First-principles data

crystal; symmetry; case; theory; remark; surface energy γ [J/m²]
tetragonal Na3BrI2; I4/mmm, No. 139; (110) face, 9.4 Å slab; DFT-HSE06; -; 0.09
CsLiCl2; P4/nmm; (100) surface, 12.1 Å film; HISS; doubtful: it includes the strain energy of another functional's geometry; 0.20
orthorhombic RhAsS; Pmn21, No. 31; (100) face, 9.1 Å slab; DFT-HSE06; doubtful: it includes the strain energy of another functional's geometry; 1.56
monoclinic CaTl2Br4; C2/m, No. 12; (001) face, 15.8 Å slab; PET-OMAD-S (machine-learned potential); -; 0.08
monoclinic Mg2AgInSe4; Cm, No. 8; (010) face, 6.4 Å slab; BLYP; doubtful: it includes the strain energy of another functional's geometry; 0.32
tetragonal BaZn2AlGe; I4mm, No. 107; (100) face, 13.3 Å slab; DFT-HSE06; doubtful: it includes the strain energy of another functional's geometry; 0.79
orthorhombic Au3Cu; Pmmm, No. 47; (110) face, 6.1 Å slab; DFT-r2SCAN; -; 1.16
rhombohedral Cu7Al; R-3m, No. 166; (11-20) face, 5.2 Å slab; DFT-r2SCAN; -; 1.63
tetragonal MnFe4PtNi4; P4mm, No. 99; (110) face, 7.2 Å slab; BEEF-vdW; doubtful: it includes the strain energy of another functional's geometry; 1.93
rhombohedral W4Mo3; R3m, No. 160; (11-20) face, 11.1 Å slab; DFT-r2SCAN; -; 3.33
trigonal MgZn2N2; P-3m1, No. 164; (10-11) face, 5.1 Å slab; HSEsol; doubtful: it includes the strain energy of another functional's geometry; 1.21
monoclinic Ti4Mo3; Cm, No. 8; (010) face, 7.9 Å slab; DFT-r2SCAN; -; 2.47
monoclinic KAuCdS2; P2/c, No. 13; (010) face, 10.7 Å slab; DFT-r2SCAN; -; 0.51
Pd6SnTe2; P-62m; (10-10) surface, 6.4 Å film; SevenNet-l3i5 (machine-learned potential); -; 0.64
Pt4Cu3; I4/mmm; (100) surface, 4.1 Å film; SevenNet-l3i5 (machine-learned potential); -; 2.05
tetragonal PtNi5; P4/mmm, No. 123; (110) face, 3.6 Å slab; DFT-HSE06; doubtful: it includes the strain energy of another functional's geometry; 1.62